rev-vdW-DF2 gives CH3CHOH(ads) on Rh(111) precovered with cyclopentadienyl (Cp) groups at 1.9 per nm² (1.57 nm² of surface per periodic cell) a closest C(ads)–Rh(surf) contact of 2.08 Å, a closest O(ads)–Rh(surf) contact of 2.35 Å, a d_max(C-H) within the adsorbate of 1.11 Å, a C-C bond length of the adsorbed species of 1.51 Å, an intramolecular C–O bond length of the adsorbed species of 1.46 Å and an intramolecular O–H bond length of the adsorbed species of 0.99 Å.